At the r2SCAN+D4 level, monoclinic GeClF (space group P2$_{1}$/c) shows a formation energy per atom of -1.56 eV/atom.